[r²SCAN] (001) GdRuO₄ surface (P2₁/c), t_film = 10.8 Å (remark: not the ground state; doubtful: it includes the strain energy of another functional's geometry): surface energy = 1.02 J/m²
[HSE06] (101) MoRh₅Ga₄ surface (P4/mmm), t_film = 11.3 Å (remark: doubtful: it includes the strain energy of another functional's geometry): surface energy = 2.17 J/m²
[HISS] (100) Pb₃SnSe₄ surface (I4/mmm), t_film = 12.1 Å (remark: doubtful: it includes the strain energy of another functional's geometry): surface energy = 0.13 J/m²
[PBEsol+SOC] PuBi (Fm-3m), (110) surface, 11.1 Å film (remark: not the ground state): surface energy = 1.04 J/m²
[WC] (111) L12 Fe₃Ni surface (Pm3̄m), t_film = 8.0 Å (remark: doubtful: it includes the strain energy of another functional's geometry): surface energy = 2.60 J/m²
[optB88-vdW] (112̄0) CoNiCu₂ surface (R3̄m), t_film = 3.7 Å (remark: doubtful: it includes the strain energy of another functional's geometry): surface energy = 2.37 J/m²
[r²SCAN] (001) ordered Mg₀.₂₅Zn₀.₇₅O surface (C2/m), t_film = 11.1 Å: surface energy = 0.79 J/m²
[r²SCAN] (112̄0) Mg₄Ag₃Ge surface (R3̄m), t_film = 7.0 Å: surface energy = 0.78 J/m²
[r²SCAN] (110) Fe₅PtPd₄ surface (P4/mmm), t_film = 7.6 Å: surface energy = 2.02 J/m²
[HSE06] (010) Zr₂AlSi₂ surface (C2/c), t_film = 7.8 Å (remark: doubtful: it includes the strain energy of another functional's geometry): surface energy = 1.77 J/m²
[PBEsol] (110) TiVO₄ surface (C222₁), t_film = 4.6 Å: surface energy = 0.54 J/m²
[HSE06] (100) PdIn surface (C2/m), t_film = 6.6 Å (remark: doubtful: it includes the strain energy of another functional's geometry): surface energy = 1.32 J/m²
[PBEsol] (001) SrCuSn₂ surface (Cmcm), t_film = 9.0 Å: surface energy = 0.76 J/m²
[r²SCAN] (001) Mg₂IrZn₂ surface (C2/c), t_film = 6.6 Å: surface energy = 1.29 J/m²
[LDA] Hf2CSi (P63/mmc), (11-20) surface, 6.5 Å film (remark: doubtful: it includes the strain energy of another functional's geometry): surface energy = 2.58 J/m²
[r²SCAN] (101) γ-ZrH surface, t_film = 10.8 Å: surface energy = 1.63 J/m²
[PET-OMAD-S (machine-learned potential)] (112̄0) Hf₄GeC₂Bi surface (P6̄m2), t_film = 6.7 Å: surface energy = 1.98 J/m²
[PET-OMat-S (machine-learned potential)] (0001) EuHg₃ surface (P6₃/mmc), t_film = 7.6 Å (remark: not the ground state): surface energy = 0.40 J/m²
[HSE12s] (100) Ag₃Cu₄ surface (I4/mmm), t_film = 7.1 Å (remark: doubtful: it includes the strain energy of another functional's geometry): surface energy = 1.05 J/m²
[r²SCAN+D3(BJ)] (001) NbWMo₂C₂ surface (P2₁), t_film = 12.1 Å (remark: doubtful: it includes the strain energy of another functional's geometry): surface energy = 3.75 J/m²
[HSE06] (001) Li₂O surface (P4₂/mnm), t_film = 4.6 Å: surface energy = 1.28 J/m²
[r²SCAN] (110) InNiSb surface (F4̄3m), t_film = 10.9 Å: surface energy = 0.67 J/m²
[HSE06] (110) BaHfSe₃ surface (Cmcm), t_film = 10.0 Å: surface energy = 0.28 J/m²
[r²SCAN] Ba2Y2Bi2S (I4/mmm), (100) surface, 5.2 Å film: surface energy = 0.59 J/m²